monoclinic I₆KRb₃Tl₂ (C2/m, monoclinic) was studied in r²SCAN+rVV10, where its 4p orbital population per Rb atom (occupied states) equals 6.0, its Rb 4p-band center vs. VBM (occupied states) equals -9.85 eV, its 3p orbital population per K atom (occupied states) equals 6.0, its K 3p-band center vs. VBM (occupied states) equals -12.68 eV, its 6s orbital population per Tl atom (occupied states) equals 2.0 and its Tl 6s-band center vs. VBM (occupied states) equals -3.58 eV.

Within r2SCAN, orthorhombic Al₅Ru₆Ti (Cmmm, orthorhombic) is found to have a shear modulus of elasticity of 114 GPa, an E of 291 GPa, a Poisson ratio of 0.28, a D_calc of 8.12 g/cm³, a K of 223 GPa and a universal anisotropy index A^U of 0.06.

orthorhombic Sc₂Sn₃Zn₃ (Pmmm, orthorhombic) was studied in r2SCAN, where its volume-specific absorption cross-section σ_abs/V of a small sphere in H₂O (400–700 nm) equals 13 μm²/μm³ and its volume-specific absorption cross-section σ_abs/V of a small sphere in H₂O (700–1350 nm) equals 4.1 μm²/μm³.

Within r2SCAN, tetragonal Co₅TaTi₄ (P4/mmm, tetragonal) is found to have an avg. Bader vol. (Ti) of 9.9 Å³, an avg. Bader vol. (Ta) of 14.8 Å³ and an avg. Bader vol. (Co) of 16.3 Å³.

Within r2SCAN, A-site-ordered perovskite Cu₃NaO₁₂Ru₄ is found to have an average on-site plus induced spin moment μs per Cu of 0.51 μB and an average on-site plus induced spin moment μs per Ru of 1.88 μB.

monoclinic C₁₂H₁₂N₂O₂ (C2/c, monoclinic) was studied in r²SCAN+rVV10, where its dNN(C–H) equals 1.08 Å, its dNN(O–N) equals 1.29 Å, its dNN(C–N) equals 1.36 Å and its nearest-neighbour C–C distance equals 1.38 Å.

BaSr3Zn (Pm-3m) was studied in r2SCAN, where its reflectance at a wavelength of 450 nm equals 48 %, its reflectance at a wavelength of 550 nm equals 53 %, its reflectance at a wavelength of 633 nm equals 59 % and its reflectance at a wavelength of 650 nm equals 60 %.

monoclinic IrRuTe₄ (P2/m, monoclinic) was studied in r2SCAN, where its ħω_p (intraband, unscreened) equals 3.13 eV, its minimum principal-axis bare plasma energy ħω_p,min equals 2.93 eV, its lowest plasmon energy ħω_pl equals 19.58 eV, its αs (opaque sample) equals 57 %, its T_lum (film thickness 10 nm) equals 22 % and its width of the hyperbolic region equals 0.00 eV.

monoclinic Cl₆FeInRb (C2, monoclinic) was studied in r²SCAN+U+rVV10, where its magnetic moment equals 0.44 Bohr magnetons per atom.

Within r²SCAN+rVV10, orthorhombic BaLiTe₃Y (Cmcm, orthorhombic) is found to have a DOS effective mass md* of the conduction band of 0.48 m_0, an electron effective density of states (Nc) at 300 K of 8.5e+18 cm⁻³, a spacing of the two lowest CBs of 0.45 eV, a hole eff. mass of 0.55 m_0, a density-of-states mass md* for holes of 0.67 m_0 and a NV (300 K) of 1.4e+19 cm⁻³.

Within r2SCAN, CaAu2Sn2 (P4/nmm) is found to have an absorptive part of the interband relative permittivity at 0.5 eV of 66, an absorptive part of the interband relative permittivity at 0.75 eV of 34, an absorptive part of the interband relative permittivity at 1 eV of 20, an absorptive part of the interband relative permittivity at 1.25 eV of 28, an absorptive part of the interband relative permittivity at 1.5 eV of 14 and an absorptive part of the interband relative permittivity at 2 eV of 13.

Within r2SCAN, tetragonal Cu₂Sn₂Sr (I4/mmm, tetragonal) is found to have an E_form of -0.35 eV per atom.

Within r²SCAN+rVV10, orthorhombic Hg·NH₃ (Aem2, orthorhombic) is found to have a dNN(N–H) of 1.02 Å and a nearest-neighbour Hg–Hg distance of 3.20 Å.

tetragonal MnNiRh₂ (I4̄m2, tetragonal) was studied in r2SCAN, where its D(EF) equals 0.96 per eV per atom.

trigonal Ba₂Cd₂O₂STe (P3m1, trigonal) was studied in r2SCAN, where its r2SCAN band gap before spin-orbit correction equals 1.11 eV.

Within HSE06, orthorhombic O₄Rb₃Rh₂ (Cmcm, orthorhombic) is found to have a calculated minimum direct band gap of 1.58 eV.